DFT results

r2SCAN with HSE06 band edges gives a vacant Ba site in Ba₂O₈Sn₃ in #12 (optimal growth conditions for forming the defect) a formation energy with Fermi level at valence band top (charge +3) of 1.78 eV, a formation energy with Fermi level at valence band top (charge +2) of 2.54 eV, a formation energy with Fermi level at valence band top (charge +1) of 3.32 eV, a formation energy with Fermi level at valence band top (charge -1) of 5.24 eV and a formation energy with Fermi level at valence band top (charge -2) of 7.01 eV.

r2SCAN with HSE06 band edges gives a F dopant on an O site in AsO₅Sb in #19 (Wyckoff 4a (0.08, 0.82, 0.03), at the chemical potential limit that most favors the defect) (remark: further charges may be stable) a formation energy with Fermi level at valence band top (charge +1) of -2.47 eV and a formation energy with Fermi level at valence band top (charge -1) of 5.41 eV.

r2SCAN+rVV10 with HSE06 band edges predicts that a vacant Ca site in BaCa₅Te₆ in #12 (4g site at (0, 0.33, 0), under growth conditions most favorable to the defect) has a formation energy with Fermi level at valence band top (charge +2) of 1.59 eV, a formation energy with Fermi level at valence band top (charge -1) of 2.53 eV and a formation energy with Fermi level at valence band top (charge -2) of 3.03 eV.

r2SCAN+rVV10 with HSE06 band edges predicts that N on S's site in AuAsS in Pca21 (in the growth that favours it most) has a formation energy with Fermi level at valence band top (charge 0) of 3.20 eV and a formation energy with Fermi level at valence band top (charge -1) of 3.51 eV.

r2SCAN with HSE06 band edges predicts that a Si-on-N antisite in beta-N₄Si₃ (2c site (1/3, 2/3, 0.25), most favorable growth conditions for the defect) (remark: further charges may be stable) has a formation energy with Fermi level at valence band top (charge +3) of 1.59 eV, a formation energy with Fermi level at valence band top (charge +2) of 1.79 eV, a formation energy with Fermi level at valence band top (charge +1) of 2.21 eV, a formation energy with Fermi level at valence band top (charge 0) of 5.84 eV and a formation energy with Fermi level at valence band top (charge -1) of 10.12 eV.

r2SCAN with HSE06 band edges gives a vacant N site in BMg₃N₃ in #123 (Wyckoff position 1c at (0.5, 0.5, 0), growth conditions giving the defect its lowest formation energy) (remark: further charges may be stable) a formation energy with Fermi level at valence band top (charge +3) of -1.55 eV, a formation energy with Fermi level at valence band top (charge +2) of -1.41 eV, a formation energy with Fermi level at valence band top (charge +1) of -0.54 eV and a formation energy with Fermi level at valence band top (charge 0) of 0.69 eV.

r2SCAN with HSE06 band edges predicts that a vacant O site in B₂₁CsNa₈O₃₆ in #82 (8g site at (0.1, 0.79, 0.96), under growth conditions most favorable to the defect) (remark: further charges may be stable) has a formation energy with Fermi level at valence band top (charge +2) of -6.00 eV, a formation energy with Fermi level at valence band top (charge +1) of -1.66 eV and a formation energy with Fermi level at valence band top (charge 0) of 1.68 eV.

r2SCAN with HSE06 band edges gives a Gd dopant on a Li site in BLiO₂ in #122 (optimal growth conditions for forming the defect) a formation energy with Fermi level at valence band top (charge +2) of -4.75 eV, a formation energy with Fermi level at valence band top (charge +1) of 1.92 eV, a formation energy with Fermi level at valence band top (charge 0) of 7.96 eV, a formation energy with Fermi level at valence band top (charge -1) of 15.66 eV, a formation energy with Fermi level at valence band top (charge -2) of 23.90 eV and a formation energy with Fermi level at valence band top (charge -3) of 32.52 eV.